Simulation summary

SnCd₆S₃Se₄ (R3m) by DFT-PBEsol → formation enthalpy -0.5 eV atom⁻¹
WCr4Al (F-43m) by PET-OMat-S (machine-learned potential) (remark: without LO-TO splitting) → highest-frequency Γ mode without LO–TO splitting 417 cm-1
Ti₂CrRu (Fm3̄m) by DFT (LDA) (remark: doubtful) → formation enthalpy -0.3 eV atom⁻¹
Sr₄TiGeO₈ (Cmmm) by HSE06+BSE → lowest direct exciton binding energy 0.779 eV, excitation energy of the lowest-lying bright excitonic state 3.864 eV, index of refraction n at a wavelength of 589 nm accounting for electron-hole attraction 2.137
Ni₆Pd₂Sn₃Sb (Pmm2) by DFT-r2SCAN → unit-cell parameter a 4.332 Å, unit-cell parameter b 5.074 Å, cell length c 8.770 Å, mass density 8.983 g/cc, ⟨dNN⟩ 2.552 Å, shortest bond length from Sb to its first coordination sphere 2.615 Å
SrHfF₆ (R3̄) by r²SCANh → computed bandgap energy 9.1 eV
Sr₃Ga₃Ge₂TaO₁₄ (P321), biaxially strained by +1% in the (0001) plane by DFT-PBEsol → electron effective mass 0.41 m0
Na₂MgCdF₆ (R3) by DFT-HSE06 → computed minimum direct energy gap 6.474 eV
Fe₂Al₃ (I4/mmm) by rev-vdW-DF2 (remark: doubtful) → net magnetic moment μ 0.0 μB/atom
Ga₅N₃As₂ (Cm) by DFT-PBEsol → formation enthalpy -0.3 eV atom⁻¹
CoPdAu2In (P3m1) by DFT-r2SCAN → average volume per atom 18 Å3/atom
Pt₄Te (P4̄2₁c), keeping the Pt₄Se lattice by LAK (remark: doubtful: the average over energy may be far from the value at the Fermi level itself, and can even change the other way) → density of electronic states g(E) within roughly 0.2 eV on either side of the Fermi level 0.367 states/eV per atom